DFT results

compound; method; result
rhombohedral ZnPdF6(01-12)/cubic SrMnO3(111); r2SCAN+rVV10 with HSE06 band edges; "valence band lineup (ZnPdF6 measured from SrMnO3) -2.14 eV; conduction band lineup (ZnPdF6 measured from SrMnO3) -0.19 eV"
P-3c1 Mg4Ta2O9(0001) on P63/mmc WSe2(0001); r2SCAN+rVV10 with HSE06 band edges; "valence band lineup (Mg4Ta2O9 measured from WSe2) -0.93 eV; conduction band lineup (Mg4Ta2O9 measured from WSe2) 3.54 eV"
zinc-blende ZnTe(110)/c-BN(110); r2SCAN+rVV10 with HSE06 band edges; "valence band lineup (ZnTe measured from BN) 2.21 eV; conduction band lineup (ZnTe measured from BN) -1.55 eV"
monoclinic ScAl3N4(010) [wurtzite (11-20)]/cubic Ge(110); r2SCAN+rVV10 with HSE06 band edges; "valence band lineup (ScAl3N4 measured from Ge) -2.95 eV; conduction band lineup (ScAl3N4 measured from Ge) 1.42 eV"